First-principles data

Within HSE06 on r²SCAN geometries, an In atom (neighbours O at 2.13, 2.18, 2.20 and 2.33 Å; nearest metal Zn at 3.07 Å; 2.33 Å from the defect) with the most spin in its sphere at an O vacancy with one H 2.5 Å away (charge 0; as H on metal; the missing O was bonded to 2 In and 2 Zn; the metals nearest to the vacant site are In at 2.3 Å, Zn at 2.4 Å, Zn at 2.4 Å, In at 2.8 Å and Zn at 2.9 Å) in amorphous InGaZnO4 (a-InGaZnO4) (remark: a learned potential made the glass; it may ionize in a larger cell; this form is never the stable one in HSE06) is found to have a site-projected s spin magnetisation (PAW sphere) of 0.203 electrons, an α minus β p-electron population in the atom's PAW sphere of 0.025 electrons and a d-projected spin population within the atomic PAW sphere of 0.009 electrons.